Crystal & Space group & System & Method & Result \\
\hline
marcasite-type FeSe2 & Pnnm & +3% biaxial strain in the (010) plane, other dimensions held & HSE06 & calculated minimum direct band gap 2.075 eV \\
Na$_{2}$GeN$_{2}$ & I4/mmm & +1.5% (100) biaxial strain & HSEsol & calculated minimum direct band gap 1.518 eV; strain energy per atom 2.753 meV per atom; avg. in-plane stress (+ = tension) 1.796 GPa \\